Calculated properties

SrFe3(P2O7)2 (P21/c), at 600 K by r2SCAN+U → lattice thermal conductivity along the a axis within a single 100 nm grain 1.7 W/(m·K), b-axis κph within one 100 nm crystallite 1.5 W/(m·K), c-axis lattice thermal conductivity of a single 100 nm grain 1.7 W/(m·K)
GeSeS (P21/c), at 300 K by r2SCAN+rVV10 → lattice thermal conductivity along the a axis within a single 100 nm grain 0.84 W/(m·K), b-axis κph within one 100 nm crystallite 1.8 W/(m·K), c-axis lattice thermal conductivity of a single 100 nm grain 2.9 W/(m·K)